DFT results

[DD-RSH-CAM with spin-orbit coupling] rhombohedral Al2Te2O9 (#167): calculated band gap = 4.46 eV
[DFT (r2SCAN)] Mg6Cu16Si7-type Zr6Ni16Ge7(331) surface, NM calculation: surface energy = 2.13 J/m²
[DFT (r2SCAN)] triclinic Zn7Sn(SH)8Cl8 (#1): volume = 21.0 Å³ per atom
[r2SCAN+U] NdAg7Mn7InF48 (P1): formation energy = -2.25 eV per atom
[optB86b-vdW] rhombohedral TaWTe2S2 (#166): magnetic moment = 0.00 μB per atom
[r2SCAN+rVV10] tetragonal Li2ZnSe2 (#137): density = 4.01 g/cm³, energy above competing phases = 95 meV/atom, cohesive energy = 3.15 eV/atom
[SCAN] triclinic YHf5Zr10O29Cl (#1): volume = 12.3 Å³ per atom
[DFT (r2SCAN)] tetragonal ThPaN2 (#123): shear modulus = 100 GPa, Young's modulus = 258 GPa
[DFT (r2SCAN)] rhombohedral Ba2Al9 (#167): shear modulus = 44 GPa, Young's modulus = 102 GPa
[hybrid DFT (HSE06)] triclinic Al2Si2O7 (#2): calculated least direct gap = 7.74 eV
[r2SCAN+U] tetragonal WBO4 (#141): density = 8.05 g/cm³, energy above competing phases = 27 meV/atom
[derived from HSE06, and from the study of doping limits (r2SCAN, against HSE06's band edges)] hexagonal-diamond germanium (#194): span between the two doping limits = 2.80 eV
[G0W0@r2SCAN (with r2SCAN's spin-orbit coupling added)] monoclinic As2Se2S (#12): calculated least direct gap by G0W0 with spin-orbit coupling = 1.25 eV, calculated excess of the least direct gap over the band gap by G0W0 with spin-orbit coupling = 0.14 eV
[DD-r2SCANH with spin-orbit coupling] tetragonal vanadium antimonate (VSbO4) (#141): calculated band gap = 2.50 eV
[DFT (r2SCAN)] BaLa2Sb2 (P4/mbm): magnetic moment = 0.00 μB per atom
[r2SCAN+rVV10] cubic Cs3GdF6(111) surface (#206): ionization energy = 6.52 eV
[hybrid DFT (HSE06)] triclinic Lu4Sc4GaAl7O24 (#2): formation energy = -3.33 eV per atom
[HSE06+D3] monoclinic Cd5(OH)S4Cl (#11): formation energy = -0.87 eV per atom
[r2SCAN+rVV10] NaTlS3 (P-1): magnetic moment = 0.00 μB per atom
[DFT (r2SCAN)] orthorhombic Sc3TiAs4 (#65): formation energy = -1.43 eV per atom
[DFT (r2SCAN)] orthorhombic Nb3WB4 (#38): magnetic moment = 0.00 μB per atom
[PET-MAD] monoclinic Co4Ge3As(011) surface (#6): adsorption energy of whole H2 by a learned potential, which relaxed the structures = -0.26 eV
[hybrid DFT (HSE06)] tetragonal LiZnAlSb2 (#115): calculated least direct gap = 1.24 eV, calculated band gap with spin-orbit coupling = 1.01 eV, density = 4.66 g/cm³, energy above competing phases = 52 meV/atom
[DFT (r2SCAN)] Zn3Ga10GeAs14 (C2), (20-1) surface: work function = 5.23 eV
[r2SCAN+rVV10] triclinic CsLiSnS3 (#2): density = 3.22 g/cm³, energy above competing phases = 33 meV/atom, cohesive energy = 3.60 eV/atom
[DFT (r2SCAN)] monoclinic V3O(010) surface (#12): surface energy = 2.27 J/m²
[DFT (r2SCAN)] hexagonal Zr13Nb3N16 (#187): volume = 12.0 Å³ per atom
[DFT (r2SCAN)] tetragonal CaBi2O4 (#135): electrons' distance to the next band at their edge = 0.08 eV, holes' least distance to the next band, among the states near their edge = 0.00 eV, hole mass in the lightest direction = 2.12 mₑ, hole mass in the heaviest direction = 4.00 mₑ, distance from the holes' edge to the other spin's = 0.00 eV, holes' distance to the next band at their edge = 0.00 eV
[DFT (r2SCAN)] tetragonal La2InGe2(100) surface (#127): surface energy = 0.84 J/m²
[r2SCAN+rVV10] tetragonal ZnAlSiN3 (#122): magnetic moment = 0.00 μB per atom
[DFT (r2SCAN)] trigonal Mn3Ru6Sn2Sb (#164): shear modulus = 110 GPa, Young's modulus = 280 GPa
[r2SCAN+rVV10] triclinic CsH2S3 (#1): magnetic moment = 0.00 μB per atom